SiHF₂* → SiHF* + F* on Si-terminated HfSi(210) (b < c < a)
functional: rev-vdW-DF2
remark: this method missed its lab check
activation energy (Ea) relative to the adsorbed reactant state: 0.24 eV

the reaction TiF4* → TiF3* + F* on Si-terminated C54-TiSi2(111) precovered with 5.9 I per nm², 1.36 nm² cell
functional: RPBE//rev-vdW-DF2
remark: the layer has a lower arrangement that the search missed; the surface itself rearranges; a lower path, on which other bonds change too, may exist; DFT didn't follow the whole path; the reactant is unbound in this method, so this means little
activation energy (Ea) relative to the adsorbed reactant state: 3.06 eV

decomposition of surface-bound Ir(CH₂CHCH₂)₃ to surface-bound Ir(CH₂CHCH₂)₂(CH₂CCH₂) and H on Ir(211) with 7.7 coadsorbed CO per nm², lateral cell area: 1.82 nm²
functional: rev-vdW-DF2
remark: this method missed its lab check on clean surfaces' barriers
activation energy (Ea) relative to the adsorbed reactant state: 0.91 eV
transition-state energy relative to that on the clean surface, both referenced to the gas phase: 2.70 eV

dissociation of adsorbed CH₃CH₂I into CH₂CH₂I* and H* on Ru(0001) bearing 1.3 2,3-dimethyl-1,3-butadiene per nm², 1.59 nm² cell, dmbd: 2,3-dimethylbutadiene
functional: optB88-vdW//rev-vdW-DF2
remark: the same calculation in rev-vdW-DF2 missed its lab check on clean surfaces' barriers; a reactant or product has no intact minimum; further bonds break past the saddle
activation energy (Ea) relative to the adsorbed reactant state: 0.14 eV

reaction Al(EtCp)(CH3)2* → Al(CH3)2* + (EtCp)* on Al/Ir-terminated IrAl(110)
functional: optB88-vdW//rev-vdW-DF2
remark: the same calculation in rev-vdW-DF2 missed its lab check; an adsorbate's ring lies on the surface, and has nearly left its metal
activation energy (Ea) relative to the adsorbed reactant state: 0.47 eV

the reaction Si3H8* → SiH3SiHSiH3* + H* on Si-terminated CoSi2(111) precovered with 2.7 Me-amd per nm², 1.49 nm² cell, Me-amd: N,N'-dimethylacetamidinate
functional: r2SCAN+rVV10//rev-vdW-DF2
remark: the same calculation in rev-vdW-DF2 missed its lab check on clean surfaces' barriers; the layer has a lower arrangement that the search missed; the surface itself rearranges; the layer rearranges into a higher form than its reference, and a lower one may exist
activation energy (Ea) relative to the adsorbed reactant state: 0.87 eV
energy of the activated complex relative to the reactant in the gas phase: 0.35 eV

reaction Si2H6* → SiH3SiH2* + H* on Si-terminated tetragonal MoSi2(112) precovered with 3.6 (Cp) per nm², lateral cell area: 1.65 nm²
functional: optB88-vdW//rev-vdW-DF2
remark: the same calculation in rev-vdW-DF2 missed its lab check on clean surfaces' barriers; the layer rearranges into a higher form than its reference, and a lower one may exist; the search may have missed a lower arrangement of the layer
activation energy (Ea) relative to the adsorbed reactant state: 1.18 eV
reverse activation energy relative to the separately adsorbed products: 1.03 eV
energy of the activated complex relative to the reactant in the gas phase: 0.74 eV

reaction AlH2(dmap)* → AlH(dmap)* + H* on Al-terminated NiAl(100), dmap: 1-dimethylamino-2-propoxide
functional: RPBE//rev-vdW-DF2
activation energy (Ea) relative to the adsorbed reactant state: 0.53 eV
energy of the activated complex relative to the reactant in the gas phase: -1.49 eV

reaction CN* → C* + N* on Al/Cu-terminated η2-CuAl(001) (axes b < c < a)
functional: rev-vdW-DF2
remark: this method missed its lab check
activation energy (Ea) relative to the adsorbed reactant state: 2.76 eV

reaction Ni(dmap)* → Ni(CH3N(CH3)CH2C(CH3)O)* + H* on Al-terminated Ni2Al3(10-11), dmap: 1-dimethylamino-2-propoxide
functional: RPBE//rev-vdW-DF2
activation energy (Ea) relative to the adsorbed reactant state: 1.59 eV

OH dissociation (OH* → H* + O*) on Al/Rh-terminated RhAl(110) carrying 8.9 preadsorbed O per square nanometre, lateral cell area: 1.01 nm²
functional: optB88-vdW//rev-vdW-DF2
remark: the same calculation in rev-vdW-DF2 missed its lab check on clean surfaces' barriers; the surface itself rearranges; the barrier may be too high, as the path starts above the reactants' lowest state; the layer rearranges into a higher form than its reference, and a lower one may exist; may include a further rebuilding of the surface
activation energy (Ea) relative to the adsorbed reactant state: 1.33 eV

reaction MoO2(acac)2* → MoO2(acac)* + acac* on Mo(321) precovered with 9.0 NH per nm², 1.67 nm² cell, acac: acetylacetonate
functional: optB88-vdW//rev-vdW-DF2
remark: the same calculation in rev-vdW-DF2 missed its lab check on clean surfaces' barriers; the layer rearranges into a higher form than its reference, and a lower one may exist; the barrier may be far too high, as the path may not begin at the reactant's lowest pose; the surface itself rearranges; the search may have missed a lower arrangement of the layer; only an estimate, as no saddle converged
activation energy (Ea) relative to the adsorbed reactant state: 1.12 eV

reaction Rh(hfac)(CO)2* → Rh(hfac)(CO)* + CO* on Rh(111) precovered with 5.7 NH per nm², 1.57 nm² cell, hfac: hexafluoroacetylacetonate
functional: RPBE//rev-vdW-DF2
activation energy (Ea) relative to the adsorbed reactant state: 0.23 eV
energy of the activated complex relative to the reactant in the gas phase: -0.22 eV
transition-state energy relative to that on the clean surface, both referenced to the gas phase: -0.08 eV

the reaction Mo((CH3)3CN)2(NH3)* → Mo((CH3)3CN)2* + NH3* on Mo/N-terminated β-Mo2N(001)
functional: optB88-vdW//rev-vdW-DF2
remark: the same calculation in rev-vdW-DF2 missed its lab check; the program warned about an electronic state
activation energy (Ea) relative to the adsorbed reactant state: 0.31 eV

reaction Ru(acac)(CO)* → Ru(acac)* + CO* on Al/Ru-terminated RuAl(110), acac: acetylacetonate
functional: RPBE//rev-vdW-DF2
activation energy (Ea) relative to the adsorbed reactant state: 0.40 eV

SiH₃Cl(ads) → SiH₂Cl(ads) + H(ads) on NbSi₂(101̄2) (Si termination, Si precoverage 13.7 nm⁻²), lateral cell area: 1.53 nm²
functional: r2SCAN+rVV10//rev-vdW-DF2
remark: the same calculation in rev-vdW-DF2 missed its lab check on clean surfaces' barriers; the layer has a lower arrangement that the search missed
activation energy (Ea) relative to the adsorbed reactant state: 0.49 eV
energy of the activated complex relative to the reactant in the gas phase: 0.10 eV